SrBeTh2N4 (space group Cmcm, orthorhombic) was studied in DFT (r2SCAN), where its electron mass (along a) equals 0.45 m_e, its electron mass (along b) equals 0.65 m_e and its electron mass (along c) equals 1.0 m_e.
Sc3Pd2 (space group P4/mbm, tetragonal) was studied in DFT (r2SCAN) (remark: metallic, and in good metals electrons carry most of the heat), where its bulk over shear modulus equals 6.03, its longitudinal sound speed equals 4.56 km/s, its transverse sound speed equals 1.68 km/s, its mean sound speed equals 1.91 km/s, its Debye temperature equals 210 K and its minimum lattice thermal conductivity equals 0.60 W/(m K).
PaPuVO6 (space group P-31c, trigonal) was studied in DFT (r2SCAN), where its electron mass (in the ab plane) equals 3.9 m_e and its electron mass (along c) equals 5.4 m_e.
YFe4As12 (space group Im-3) was studied in DFT (r2SCAN), where its mean Bader basin volume (Y) equals 15.0 Å³, its mean Bader basin volume (Fe) equals 11.1 Å³ and its mean Bader basin volume (As) equals 18.7 Å³.